First-principles data

formula & system & theory & remark & mean lateral stress (at the highest normal stress, tension positive) [GPa] & shear stress on the boundary plane (at the highest normal stress) [GPa] \\
\hline
Zr substituting for Ni at the Σ9 (221)[1-10] symmetric tilt grain boundary in CsCl-type NiAl & one Zr atom per 0.25 nm² of boundary, pulled along its normal at 0 K with the lateral lattice held, 56-site bicrystal 4.0 Å across at its narrowest with boundaries 14 Å apart & DFT (r2SCAN) & a lower structure of the boundary may exist & 7.7 & 0.0 \\